Relaxed structures from a DFT study of an ordered monolayer of the silanetriol C12H28O3Si (O-H* + R-Si(OH)3 → O-Si(OH)2R* + H2O, R = dodecyl) on β-Si3N4(0001) with 6.0 OH and 6.0 NH per nm²

They can include metastable forms, forms that only their symmetry keeps from distorting, and reference structures, such as a clean host or a free molecule. Many lattices were held, and may come from another functional. Learned potentials proposed many of the starting structures, and made any amorphous part.

A slab (24 C, 64 H, 20 N, 7 O and 17 Si atoms), relaxed in rev-vdW-DF2 with the first 20 atoms held:
132
Lattice="6.5791 3.7984 0 -6.5791 3.7984 0 0 0 48" pbc="T T F"
H 1.971 1.461 1
H 4.328 4.775 1
H 0.28 5.159 1
H -0.657 2.727 1.36
H -3.89 3.005 1.359
H -2.033 5.664 1.36
Si 1.52 2.207 2.197
N -0.203 2.392 2.197
N -4.406 2.779 2.197
N 2.193 3.798 2.197
Si 3.908 4.011 2.197
Si 1.152 5.177 2.197
N -1.97 6.225 2.197
N 1.97 1.372 3.649
Si -1.152 2.42 3.649
Si -3.908 3.586 3.649
N -2.193 3.798 3.649
N 4.406 4.818 3.649
N 0.203 5.205 3.649
Si -1.52 5.389 3.649
Si 1.512 2.207 5.099
N -0.218 2.388 5.107
N -4.397 2.79 5.107
N 2.191 3.8 5.13
Si 3.915 4.005 5.126
Si 1.153 5.188 5.118
N -1.949 6.218 5.114
N 1.978 1.384 6.549
Si -1.168 2.402 6.57
Si -3.897 3.604 6.567
N -2.185 3.798 6.633
N 4.386 4.799 6.613
N 0.232 5.231 6.6
Si -1.499 5.39 6.591
N -0.164 2.402 7.942
Si 1.529 2.222 7.992
N -4.377 2.767 8.005
N -2.021 6.219 7.99
Si 3.911 3.982 8.087
Si 1.171 5.186 8.066
N 2.193 3.797 8.18
H -3.618 2.751 8.697
H -0.677 2.372 8.826
H -2.149 5.597 8.804
H -4.884 4.24 9.318
O 1.886 1.409 9.405
O 4.369 4.736 9.499
O 0.338 5.318 9.471
H 0.924 2.426 10.336
O -1.924 4.386 10.271
H -2.515 3.722 10.716
Si -0.336 4.49 10.695
O 0.245 2.941 10.857
Si 4.127 4.695 11.142
O -3.324 2.34 11.325
H 3.612 2.336 11.536
H 2.166 3.321 11.54
H -0.427 1.685 11.653
O -1.029 0.948 11.948
C 3.196 3.289 11.91
H -3.767 2.486 12.181
C -0.128 5.23 12.391
H -0.352 6.309 12.432
H 0.92 5.09 12.714
H -1.008 3.336 12.98
H -2.107 4.697 13.087
C -1.064 4.397 13.285
C 3.152 3.282 13.456
H -4.131 5.035 13.502
H 1.166 2.429 13.641
H 2.826 4.268 13.848
H 4.166 3.127 13.865
C 2.193 2.202 13.984
C -0.837 4.399 14.796
H -1.406 2.333 14.878
H 0.231 4.219 15.02
H -2.749 3.45 15.097
H -1.092 5.379 15.241
C -1.693 3.277 15.384
H -4.949 3.72 15.415
C 2.194 2.009 15.505
H 0.267 1.02 15.617
C 1.308 0.838 15.95
H -3.349 5.637 15.856
H 1.859 2.94 16.003
H 4.486 4.755 16.709
C -1.628 3.055 16.888
H 3.075 5.787 16.933
H -0.577 2.91 17.206
C -2.462 1.835 17.275
H 0.853 6.05 17.298
H -1.99 3.952 17.427
C -5.258 4.361 17.457
H -0.56 7.084 17.513
H -4.214 4.213 17.795
C 0.484 6.937 17.851
H 0.953 1.453 18.003
H 3.661 3.209 18.507
H 2.24 4.23 18.737
C -2.466 1.509 18.763
H -1.427 1.357 19.112
C 3.278 4.072 19.089
H 0.046 4.52 19.15
H -2.851 2.378 19.332
H -1.378 5.537 19.36
C 0.49 6.629 19.351
C -0.339 5.393 19.713
H 1.533 6.486 19.693
H 0.11 7.506 19.91
H -3.738 5.411 20.299
H 1.402 2.611 20.51
C 3.262 3.715 20.573
C 2.436 2.466 20.878
H -0.774 2.949 20.942
H 4.301 3.566 20.926
H -2.213 3.947 21.125
H 2.868 4.573 21.154
C -0.361 5.053 21.205
C -1.187 3.802 21.511
H 0.675 4.91 21.569
H -0.764 5.911 21.777
H -4.528 3.759 22.129
H 0.567 0.921 22.315
C 2.403 2.103 22.362
H 3.439 1.991 22.729
C -4.966 4.625 22.653
H 1.972 2.947 22.931
C -1.248 3.443 22.995
H -1.839 2.528 23.161
H -0.241 3.27 23.407
H -1.712 4.251 23.584
H -4.983 4.392 23.729
